Simulation summary

Formula, Space group, System, Theory, Result
Au₄HfZn, "C2/m, #12", -, GAM, calculated band gap 0.0 eV
beta-MnNi, -, -0.5% isotropic strain within the (001) plane, PBEsol, "orbital moment of the most magnetic element 0.011 μB; energy relative to the unstrained cell -0.072 meV/atom; mean in-plane stress, positive in tension -0.100 GPa"
Cu₂MgSiTe₄, "I4̄2m, #121", -, HSE06, calculated smallest direct gap 1.656 eV
Cu₅MnSb, "P4/mmm, #123", -, PBEsol, formation energy 0.2 eV per atom